Formula  Space group  System  Theory  Remark  Activation energy for Sc-vacancy-mediated diffusion at equilibrium under Sc-rich conditions, referenced to the most stable site [eV]  Q (V_Al mechanism, equilibrium, Sc-rich, from the most stable site) [eV]  Q (V_Sc mechanism, equilibrium, Al-rich, from the most stable site) [eV]  Activation energy for Al-vacancy-mediated diffusion at equilibrium under Al-rich conditions, referenced to the most stable site [eV]
ScAl  Pm-3m  dissolved In, rich limits set by the pure elements or spontaneous vacancies, ignoring other compounds  r²SCAN  this method missed its lab check; this route is in doubt  4.81  3.12  1.85  4.11